Computed values

| crystal | symmetry | method | result |
|---|---|---|---|
| GdY3(PO4)4 | Cm, No. 8 | DFT-r2SCAN | band gap pressure coefficient 50.8 meV/GPa; computed band-gap deformation potential dE_g/d ln V -7.29 eV; log-log slope of magnetic moment versus volume 0.01; modulus of hydrostatic compression 144 GPa |
| NiC4O4·4H2O | C2/c, No. 15 | r2SCAN+U+rVV10 | band gap pressure coefficient -122 meV/GPa; computed band-gap deformation potential dE_g/d ln V 3.07 eV; computed volume deformation potential of the minimum direct band gap 3.07 eV; log-log slope of magnetic moment versus volume -0.01; modulus of hydrostatic compression 25.1 GPa |
| PbZrO4 | I41md, No. 109 | DFT-r2SCAN | band gap pressure coefficient 44.2 meV/GPa; computed band-gap deformation potential dE_g/d ln V -7.72 eV; computed volume deformation potential of the minimum direct band gap -7.72 eV; modulus of hydrostatic compression 175 GPa |
| Sr2CoInO5 | Cmc21, No. 36 | r2SCAN+U | band gap pressure coefficient -6.8 meV/GPa; computed band-gap deformation potential dE_g/d ln V 0.59 eV; computed volume deformation potential of the minimum direct band gap 0.26 eV; log-log slope of magnetic moment versus volume 0.06; modulus of hydrostatic compression 87.8 GPa |